| crystal | space group | system | method | remark | result |
|---|---|---|---|---|---|
| α′-tetraphosphorus triselenide | - | (210) face | r2SCAN+rVV10 | - | surface energy 0.14 J/m² |
| V₁₀Mg₁₁O₂₁ | #8 | (023) face | DFT (r2SCAN) | may be polar | surface energy 1.92 J/m² |
| Al₅Sr₄SiAsO₁₂ | #82 | - | DFT (r2SCAN) | - | formation energy -3.10 eV per atom |
| MgLaSiO₄F | #15 | - | DFT (r2SCAN) | - | shear modulus 52.4 GPa; Young's modulus 138 GPa |
| TcIn₂₂Sc₈CdS₄₈ | #146 | - | DFT (r2SCAN) | - | shear modulus 29 GPa; Young's modulus 77 GPa |
| Ni₃CoSi₈ | #221 | - | DFT (r2SCAN) | - | shear modulus 86 GPa; Young's modulus 221 GPa |
| BiYBa₂O₆ | #148 | (011̄5) face | DFT (r2SCAN) | may be polar | surface energy 1.24 J/m² |
| PtCe₄O₉ | #69 | - | DFT (r2SCAN) | - | volume 13.3 Å³ per atom |
| Zn₂As₂O₇ (zinc pyroarsenate) | #15 | - | DFT (r2SCAN) | - | electronic permittivity by r2SCAN 3.37 |
| TiFe₂Sr₃O₈ | #123 | (102) face | r2SCAN+U | - | surface energy 1.08 J/m² |
| Ca₂SrSiO₅ | #140 | - | DFT (r2SCAN) | - | bulk modulus 104 GPa |
| Ga₂Nb₂TaC₂ | #194 | (0001) face | DFT (r2SCAN) | - | surface energy 1.54 J/m² |
| HgLu₂Se₂S₂ | #166 | - | r2SCAN+rVV10 | - | magnetic moment 0.00 μB per atom |
| PbCd₁₅Ge₈Si₈P₃₂ | #3 | - | r2SCANh | - | density 4.37 g/cm³ |
| Nb₂Sr₃O₇ | #139 | - | r2SCAN+rVV10 | - | formation energy -3.13 eV per atom |
| Y₃AsSe₃ | #221 | - | r2SCAN+rVV10 | - | calculated band gap 0.36 eV |
| Al₂Ga₂Ge₄TeSe₃ | #10 | - | r2SCAN+rVV10 | - | density 4.67 g/cm³; energy above competing phases 26 meV/atom; cohesive energy 3.83 eV/atom |
| CdCaCs₂Cl₆ | #225 | - | r2SCAN+rVV10 | - | density 3.54 g/cm³; energy above competing phases 0 meV/atom; cohesive energy 3.57 eV/atom |
| Cu₈Cs₃Sb₄ | #12 | - | vdW-DF3-opt2 | - | magnetic moment 0.00 μB per atom |
| Cu₂C₃Se₂ | #164 | - | DFT (r2SCAN) | - | magnetic moment 0.00 μB per atom |
| PbBiO2(IO3) | Aem2 | - | r2SCAN+rVV10 | - | calculated band gap 1.82 eV |
| Sn₂Rh₂Mg | #164 | (101̄1) face | DFT (r2SCAN) | - | surface energy 1.21 J/m² |
| FePt8 | I4/mmm | - | DFT (r2SCAN) | - | shear modulus 87 GPa; Young's modulus 236 GPa |
| In₂La₂BaO₇ | #136 | (110) face | DFT (r2SCAN) | - | surface energy 1.15 J/m² |
| La7Pt4Sn2 | I4cm | - | DFT (r2SCAN) | - | largest atomic moment 0.04 μB; magnetisation 0.02 T; size of the spin polarisation at Fermi level 1 % |
| Al₂Be₃PbO₇ | #186 | neutral oxygen vacancy (V(O)), under oxygen-rich conditions | DFT (r2SCAN) | - | formation energy 6.62 eV |
| BiSiAsO6 | P312 | neutral O vacancy, O-rich | DFT (r2SCAN) | - | formation energy 3.80 eV |
| ZrThO₄ | #13 | (010) face | DFT (r2SCAN) | - | surface energy 1.14 J/m² |
| Nb₉HfC₂P₇SBr | #160 | - | r2SCAN+D4 | - | density 6.83 g/cm³; energy above competing phases 29 meV/atom |
| DyLaO₂Cl₂ | #51 | - | r2SCAN+rVV10 | - | bulk modulus 86 GPa |
| ZrThSc₃CN₄ | #12 | - | DFT (r2SCAN) | - | magnetic moment 0.00 μB per atom |
| CaB₃N | #127 | (111) face | DFT (r2SCAN) | - | surface energy 1.03 J/m² |